When rhombohedral Bi2 Na1 O6 Y1 in #146 is calculated with PBEsol, the formation energy is -1.79 eV/atom.
When triclinic Ag2 Al1 Ga1 S2 Te2 in #1 is calculated with r2SCAN, the mean distance from Ga to its 2 nearest neighbours is 2.323 Å.
When trigonal Hg1 Te2 Zn1 in #156 (+3% (112̄0) biaxial strain, out-of-plane dimension fixed) is calculated with r2SCAN, the mean distance to the nearest neighbour is 2.773 Å, the shortest distance from Hg to its first shell of neighbours is 2.853 Å and the longest distance from Hg to its first shell of neighbours is 2.897 Å.
When InAlN2 in Pmc21 (-1.6% biaxial strain in the (010) plane) is calculated with HSE06, the calculated smallest direct gap is 2.581 eV. Experiment gives Al0.5In0.5N (alloy, wurtzite, P63mc) an optical gap of 2.56 eV (film, sputtered on sapphire, degenerate n-type 10^20-10^21 cm-3, Burstein-Moss shifted).